DFT results

r2SCAN gives the (0001) surface of NaCaBr3 (space group R-3) an ionisation energy of 8.1 eV.
r2SCAN predicts that monoclinic AlI₃ (space group C2/m, no. 12) has a bulk modulus of 4 GPa.
DD-r²SCANH with spin-orbit coupling predicts that InGeSe (space group R-3m) has a difference between the lowest direct and fundamental band gaps (E_dir − Eg) in DD-r2SCANH of 0.00 eV.
r2SCAN predicts that the trigonal Na₂Mg(SO₄)₂(011̄2) surface (space group P3̄, no. 147) has a γ_surf of 0.4 J/m2.
r2SCAN predicts that tetragonal Cd₄Te₂SeS (space group I4̄2m, no. 121) has a D_calc of 5.47 g/cm3, a formation energy ΔEcp relative to the most competing phases of 27 meV atom⁻¹ and an energy of cohesion of 2.44 eV/atom.
r²SCAN+U gives monoclinic KCuPO₄·H₂O (space group P2₁/c, no. 14) a computed VBM–CBM gap of 2.5 eV.
HSE06 gives rhombohedral Na₄BaAs₂ (space group R3̄m, no. 166) a computed direct gap Eg^dir of 1.27 eV.
r2SCAN predicts that CaC2-type BaO₂ has a D_calc of 5.64 g/cm3, a formation energy ΔEcp relative to the most competing phases of -191 meV atom⁻¹ and an energy of cohesion of 4.64 eV/atom. As measured, it has a density of 5.43 g/cm³ (tetragonal).
r2SCAN predicts that Zn2HfO4 (space group P4322) has a D_calc of 7.56 g/cm3, a formation energy ΔEcp relative to the most competing phases of 77 meV atom⁻¹ and an energy of cohesion of 5.44 eV/atom.
r²SCAN+rVV10 predicts that monoclinic MgInF₅ (space group C2/c, no. 15) has a D_calc of 4.29 g/cm3, a formation energy ΔEcp relative to the most competing phases of 27 meV atom⁻¹ and an energy of cohesion of 4.53 eV/atom.
r²SCAN+rVV10 gives monoclinic As₂TeS₂ (space group C2/m, no. 12) a D_calc of 4.60 g/cm3, a formation energy ΔEcp relative to the most competing phases of 48 meV atom⁻¹ and an energy of cohesion of 3.04 eV/atom.
HSE06 with spin-orbit coupling gives tetragonal Ag₂BeSnTe₄ (space group I4̄2m, no. 121) a computed VBM–CBM gap of 0.1 eV.